Task: estimate the ωB97M-V/SMD//B3LYP-D4 result for aqueous-phase Si(OSiH3)3-H (prior to attack on the bond marked by the dash).
Answer: Si-H Wiberg bond order (bond to the leaving group) 0.85, intrinsic atomic orbital charge on the central Si 1.69 e, intrinsic atomic orbital charge on the leaving H -0.19 e, HOMO energy -10.949 eV and LUMO energy (may be a diffuse state) 0.882 eV

Task: estimate the rev-vdW-DF2 result for vacancy–substitutional complex V_S–Ti_Mo in a freestanding 2H-MoS2 sheet (remark: a lower bound, as the guest's own compounds aren't counted; not checked against measurements).
Answer: formation energy when neutral (Mo-rich, with Ti from hcp Ti) 1.03 eV and formation energy when neutral (S-rich, with Ti from hcp Ti) -0.31 eV

Q: What does rev-vdW-DF2 give for Mo(CH3C(CH2)(CH3)N) adspecies on the Si-terminated (110) surface of Mo5Si3 (remark: this method missed its lab check)?
A: The formation energy (against Mo(s), CH4(g), NH3(g) and H2(g)) is 3.25 eV.

Task: estimate the PBE0-D3(BJ)//ωB97X-D3(BJ) result for the gas-phase dissociative electron attachment e⁻ + SiCl2(OSiH3) → SiCl2 + SiH3O⁻ (remark: not checked against measurements).
Answer: thermochemical threshold energy at 0 K 0.73 eV

Q: What does rev-vdW-DF2//r²SCAN+rVV10 give for ZrCl4 adsorbate on a hydroxylated Y2O3(111) surface (bixbyite structure) with a bridging OH coverage of 3.1 per nm² (coverage 0.52 per nm², reacted: split into ZrCl3 (on O and Y) and Cl (on Y), 1 Zr-Cl bond opened) (remark: not checked against measurements; other products may be lower)?
A: The reactive adsorption energy from the gas (negative if exothermic) is -4.68 eV.

Task: estimate the r²SCAN-D4//ωB97X-D3(BJ) result for Ta(NH2)3⁻ formation by electron attachment to gas-phase TaO(NH2)3 with loss of a neutral oxygen atom (remark: not checked against measurements).
Answer: thermochemical threshold energy at 0 K 8.60 eV

Q: What does transition-state theory on optB88-vdW//r²SCAN+rVV10 give for the reaction HfCpCl3 → HfCl3* + C5H5* (HfCpCl3 = trichloro(cyclopentadienyl)hafnium) on bare C54-phase TiSi2(001) (1.57 nm² supercell, gas pressure 10 Pa) (remark: r2SCAN+rVV10 missed its lab check on sticking probabilities; a higher saddle may lie on the way; includes a rearrangement of the surface; other bonds change too; the slab has a lower form; with estimated vibrations)?
A: The log10 of the rate constant of the reaction from the adsorbed state in s⁻¹ (250 °C) is 9.1.

Q: What does r²SCAN give for a free-standing 4.02 nm thick (100) film of TiN (space group Fm-3m) (19 atomic layers, 300 K, current along [011]) (remark: not checked against measurements)?
A: The ballistic conductance per width (Fermi level shifted by -0.2 eV) is 58.8 G₀/nm, the ballistic conductance per width (Fermi level shifted by -0.1 eV) is 61.0 G₀/nm, the ballistic conductance per width (Fermi level shifted by +0.1 eV) is 64.4 G₀/nm and the ballistic conductance per width (Fermi level shifted by +0.2 eV) is 67.5 G₀/nm.